DFT-HSE06 run on (101)-oriented Hf2Au2In surface (P42/mnm, no. 136), 10.2 Å thick film finished: work function = 3.83 eV
DFT-HSE06 run on MnFe3Co2SnSi (P-4m2, no. 115) (remark: doubtful: the cell isn't fully relaxed) finished: net magnetic moment = 1.97 μB per atom
r2SCAN+D3(BJ)-ATM run on K2UO4 (potassium uranate) (I4/mmm, no. 139), (001) surface plane, 6.6 Å thick film finished: electron affinity = 1.87 eV
DFT-r2SCAN run on BaCaZnSe3 (Cmcm), Na substituting for Ca, 1 in 6 finished: substitution energy = 3.37 eV
PBEsol+SOC run on PtS (P42/m) finished: theoretical gap between filled and empty levels = 0.154 eV
DFT-r2SCAN run on Mg4Ag3Sn (R-3m, no. 166), neutral Ag on the Mg site (Ag(Mg)) (next to 7 Ag, 6 Mg and 1 Sn), 32-atom simulation cell finished: mean outward shift of the defect site's first shell of neighbours = 0.003 Å, largest shift of a host atom = 0.263 Å
DFT-r2SCAN run on (110)-oriented LaYAuZn surface (P4mm, no. 99), 10.2 Å thick film finished: work function = 3.18 eV
DFT-HSE06 run on Ba2Sr2Ge2AsSe7 (P1), far pair finished: theoretical widest gap near the Fermi level = 0.874 eV, theoretical gap between filled and empty levels = 0.874 eV
r2SCAN+rVV10 run on Ni3Cu (I4/mmm) finished: density of states within about 0.4 eV of the Fermi level = 1.056 states/eV per atom, spin polarisation near the Fermi level = -68.34 %, largest spin moment on one atom = 0.628 μB
MACE-MPA-0 (machine-learned potential) run on CdO (cadmium oxide) (P63mc, no. 186), neutral H interstitial (H(i)), supercell size: 32 atoms, chemical potential limit: O-rich finished: formation energy = -0.48 eV
DFT-PBEsol run on Sr2Pd6Ge3 (P31m), Zr substituting for Sr, 1 in 6 finished: substitution energy = 0.45 eV
r2SCAN+rVV10 run on MnAsS4 (C2/m, no. 12), atomically thin sheet, 2-layer slab finished: theoretical band gap = 0.00 eV
vdW-DF3-opt2 run on (10-10)-oriented Y2ZrN3 surface (P-3m1, no. 164), 11.6 Å thick film finished: density of states within about 0.2 eV of the Fermi level = 0.272 states/eV per atom
DFT-r2SCAN run on Sr2CaCu2 (P4/mbm, no. 127), neutral B interstitial (B(i)), 30-atom simulation cell finished: largest shift of a host atom = 0.483 Å
DFT-PBEsol run on Nb2Ti3C5 (R-3m, no. 166), neutral C monovacancy (V(C)) (site 1 of 3), vs. pure elements, 40 atoms/cell finished: formation energy = 0.75 eV
DFT-r2SCAN run on TiAu8 (I4/mmm, no. 139), Pt atom occupying an Au lattice site (Pt(Au)) (next to 11 Au and 1 Ti), 1 out of 24 finished: density of states within about 0.4 eV of the Fermi level = 0.644 states/eV per atom